Computed values

[r2SCAN] PdRh₂RuLa₈ in P2/m: number of 4d electrons per rhodium atom in filled states = 8.3, centre of gravity of the occupied Rh 4d states with respect to the Fermi energy = -2.97 eV, number of 4d electrons per palladium atom in filled states = 9.2, centre of gravity of the occupied Pd 4d states with respect to the Fermi energy = -3.97 eV
[r2SCAN] SnAg₂ in C2/m: ħω_p = 6.88 eV, Fermi velocity vF (rms) = 11.1 ×10⁵ m/s, bulk resistivity × electron mean free path = 12.0 ×10⁻¹⁶ Ω m², ħω_p,min = 6.17 eV, ωp,max = 7.45 eV, ρ × λ (best axis) = 10.4 ×10⁻¹⁶ Ω m²
[r2SCAN] Co₂TaHf in Cmcm: mean atomic volume = 15.1 Å³/atom
[r2SCAN] In₃AgPt₂La₃ in P6̄2m: shortest Ag–In distance = 2.87 Å, shortest Pt–In distance = 2.99 Å, shortest La–Pt distance = 3.13 Å
[r2SCAN] Mo₁₄NbHf in Cmmm: unscreened plasma energy of the conduction electrons = 7.06 eV, smallest principal value of unscreened ħω_p = 6.69 eV, lowest plasmon energy = 11.13 eV, LSPR quality factor −ε′/ε″ (λ = 633 nm) = 0.05, percentage of solar radiation absorbed by an opaque slab = 33 %, T_vis of a 10 nm film = 14 %
[r2SCAN] CoLa₂CaSr in P4/mmm: interband ε2 at 3 eV = 8.0, interband ε2 at 5 eV = 2.9
[r2SCAN] dysprosium disilicate (Dy₂Si₂O₇) in P1̄: bulk modulus B = 141 GPa
[r²SCAN+rVV10] NiPu₂Sb₄ in P4̄m2: average Bader charge of Pu = 1.36 e, average Bader charge of Ni = -0.51 e, average Bader charge of Sb = -0.55 e